crystal; space group; functional; remark; formation energy referenced to the Cmmm phases of Ti2VSi2Ge and Hf2VSi2Ge [meV per atom]
HfTi3V2Si4Ge2; Pmm2; TM; doubtful: the cell and its end members may not have kept one structure; 8.454